We ran r²SCAN on CaLa₃N₄ (space group Pm3̄m, no. 221) and found that its absorption of a small sphere in water (400 to 700 nm) is 12 μm²/μm³ and its absorption of a small sphere in water (700 to 1350 nm) is 18 μm²/μm³. We ran r²SCAN on Na3LiH4 (space group Cmmm) and found that its energy above hull is 34 meV/atom, its cohesive energy is 2.07 eV/atom and its density is 1.34 g/cm³.